Simulation summary

* zirconium cobalt nickel silicide (ZrCoNiSi$_2$) (I$\bar{4}$m2), under uniaxial strain of +2% in the [001] direction: HISS total magnetic moment per atom 0.33 Bohr magnetons per atom
* FeCo$_4$Mn intermetallic (P6/mmm), under uniaxial strain of +2.4% in the [0001] direction: OFR2 (remark: doubtful) total magnetic moment per atom 0.70 Bohr magnetons per atom
* TiFeCo$_3$Au intermetallic (R3m): r2SCAN (remark: doubtful) total magnetic moment per atom 1.11 Bohr magnetons per atom
* NaFeO$_6$Cl (P312): PBE0 total magnetic moment per atom 0.22 Bohr magnetons per atom
* RuPtCoNi$_5$ intermetallic (P4/mmm): HSE06 total magnetic moment per atom 1.19 Bohr magnetons per atom
* Fe$_4$Al$_3$ intermetallic (I4/mmm): LDA total magnetic moment per atom 1.24 Bohr magnetons per atom
* Fe$_5$NiGa$_2$ intermetallic (I4/mmm): PBEsol+SOC total magnetic moment per atom 1.49 Bohr magnetons per atom
* SrCo$_3$Al$_2$ intermetallic (P6/mmm): vdW-DF total magnetic moment per atom 0.33 Bohr magnetons per atom